Calculated properties

compound, space group, system, method, "N adsorption energy from a machine-learned potential (geometry optimized with that potential, not DFT) [eV]"
ZrIrSn intermetallic, "P6̄2m, hexagonal", (112̄1) slab, "learned potential, on a structure that it relaxed and DFT didn't", -1.08